Computed values

| Compound | Space group | Case | Theory | Remark | Result |
|---|---|---|---|---|---|
| polar orthorhombic (Pca21) HfO2 with La on 3.12% of the cation sites and Nb on 3.12% of the cation sites | - | stress-free, one quasi-random Hf30LaNbO64 cell, single domain, axis 1 the long one and 3 along the polarization as counted from fluorite | DFT-r2SCAN | not checked against measurements | piezoelectric constant d33 -1.7 pm/V; piezoelectric constant d31 -5.0 pm/V; piezoelectric constant d32 -1.5 pm/V; piezoelectric constant d15 -3.7 pm/V; piezoelectric constant d24 7.2 pm/V; piezoelectric constant d33,f of a clamped film (along c) -3.56 pm/V |
| ClF$_3$ adsorbed on germanium (100)-(2×1) terminated with one Cl per dimer atom | - | adsorbed as the whole molecule, 0.78 per square nanometre | RPBE-D3//r²SCAN+rVV10 | not checked against measurements; at best metastable, as a reacted form is lower in r2SCAN+rVV10 | adsorption energy (negative if bound) -0.22 eV |
| wurtzite AlN with 25% Zn and 25% Sn on the cation sublattice | - | 0 GPa, Al$_{24}$Zn$_{12}$Sn$_{12}$N$_{48}$ quasirandom supercell, single configuration | DFT-PBEsol | the same calculation in r2SCAN+rVV10 missed its lab check; the gap is narrow, which makes responses unsure | electromechanical coupling kt² 5.0 % |
| a-Si$_3$N$_4$ with 4.3 NH$_2$/nm² and 4.3 NH/nm² | - | reaction MoO2Br2 → MoO2Br2* (in which the surface's Si-N bond parts), 1.16 nm² supercell, gas pressure 10 Pa | transition-state theory on HSE06-D3(BJ)//r²SCAN+rVV10 | r2SCAN+rVV10 missed its lab check on sticking probabilities; its edge-sharing tetrahedra may be unusually reactive; one patch of a glass that a learned potential made; the slab has a lower form; with estimated vibrations | log10 of the rate constant of the reaction from the adsorbed state in s⁻¹ (250 °C) 1.2 |
| gaseous SnMe(NMe2)2 | - | name: bis(dimethylamido)(methyl)tin | ωB97X-D3(BJ) | - | Sn-C distance (center to ligand) 2.158 Å; shortest Sn-N distance (center to ligand) 2.040 Å; longest Sn-N distance (center to ligand) 2.051 Å; smallest C-Sn-N angle 103 degrees; largest C-Sn-N angle 106 degrees; N-Sn-N angle 103 degrees |
| cubic cobalt disilicide (CoSi$_2$) | Fm$\bar{3}$m, #225 | vacancy-mediated migration of titanium, substitutional on the Co site, paired with V_Co | RPBE on r²SCAN geometries | the same calculation in r2SCAN missed its lab check; an upper bound | activation energy of diffusion at a fixed vacancy concentration 1.12 eV |
| gaseous InH(OH2) | - | name: aquahydridoindium | CCSD(T)//ωB97X-D3(BJ) | not checked against measurements | vertical ionization energy 7.70 eV; adiabatic ionization energy 7.25 eV; adiabatic electron affinity (the anion is in loosely held pieces) 0.44 eV; anion vertical detachment energy (the anion is in loosely held pieces) 0.66 eV |
| CH$_3$C(O)$_2$CHC(CH$_3$)O on Rh(211) | - | - | RPBE//rev-vdW-DF2 | the same calculation in rev-vdW-DF2 missed its lab check | formation energy (against CH4(g), H2O(g) and H2(g)) 7.77 eV |